| Crystal | Case | Functional | Remark | Result |
|---|---|---|---|---|
| amorphous indium-gallium oxide (1:1 In:Ga) | In atom (neighbours O at 2.00, 2.05 and 2.14 Å; H at 1.71 Å; nearest metal In at 3.19 Å; 1.71 Å from the defect) at interstitial H (charge -1; as H on metal; nearest metals In at 1.7 Å, In at 2.0 Å, Ga at 3.2 Å, Ga at 3.5 Å and In at 3.5 Å) | HSE06 on r2SCAN geometries | such values missed their lab check, which had only other elements; a learned potential made the glass; usually not the lowest form at this charge; includes a lasting rearrangement of the glass | C_Q(¹¹⁵In) 424 MHz; EFG tensor asymmetry 0.67 |
| S substituting for Si at the coincidence interface of tetragonal MoSi2(110) with Si-terminated 3C-SiC(111) | one solute atom per 0.71 nm², matched at 4:9 surface cells, rotated by 0.1°, SiC strained by -2% and -2.3% | RPBE | not checked against measurements; an idealized interface, with no sites tried inside the SiC | energy change on moving the solute from a substitutional site in bulk MoSi2 to the most stable segregation site -1.94 eV |
| α-quartz SiO2(0001) with 9.7 geminal silanols per nm², then modified (OH replaced by Cl: 0.7 per nm²) | recoil ejection of Cl from the surface, 1.44 nm² slab at 0 K, outermost Cl with 1 bond to substrate Si, launched at 6.31 eV along the outward normal, single run | r2SCAN molecular dynamics | - | max. Cl restoring force 2.93 eV/Å; upward shift of the chlorine atom where the force is largest 0.81 angstrom; exit angle relative to the surface normal as the chlorine breaks free 24 deg; lateral KE of the ejected Cl as it comes clear 0.15 eV; slab kinetic energy at the moment of Cl escape 0.25 eV; displacement of the most displaced slab atom as the chlorine atom clears the surface 0.60 angstrom |
| rutile TiO2 supercell (24 formula units) containing 1 oxygen vacancy and 2 Al substituting for Ti | relaxed to zero stress, lowest-energy configuration sampled | PBEsol | not checked against measurements | energy relative to 0.917 rutile TiO2 + 0.042 corundum Al2O3 67.4 meV per formula unit |
| *CH3NH2 → *CH2NH2 + *H on the Al/Co-terminated CoAl(110) facet | - | r2SCAN+rVV10//rev-vdW-DF2 | the same calculation in rev-vdW-DF2 missed its lab check; the slab's lower magnetic state isn't used | activation energy from the adsorbed reactant 0.73 eV; energy of the activated complex relative to the reactant in the gas phase -0.56 eV |
| amorphous In-Zn oxide (In:Zn = 1:2) | Zn atom (bonded to 5 O at 1.94 to 2.22 Å), defect-free, quenched sample 1 | r2SCAN with semicore states | such values missed their lab check; a learned potential made the glass | ⁶⁷Zn quadrupole coupling C_Q (eQV_zz/h) -28.7 MHz |
| Ru(0001), with a full layer of H in fcc hollows | C atom (bonded to H and 2 C, and to 2 Ru of the surface) of intact adsorbed 3-hexyne, coverage 0.99 per nm² | r2SCAN on r2SCAN+rVV10 geometries | at best metastable, as a reacted form is lower; a bond of the surface opens | ground-state QTAIM charge of C -0.17 e; final-state partial charge on C from Bader analysis, including the charge of the core hole -1.15 e; change in adsorbate Bader electron population from the ground state to the core-hole state (overestimates electron transfer) 0.81 |
| gas-phase reaction BiCl2(hmds) → BiCl2 + hmds | hmds: bis(trimethylsilyl)amido | CCSD(T)//PBE0-D3(BJ) | not checked against measurements | BDE_298 273.9 kJ mol⁻¹ |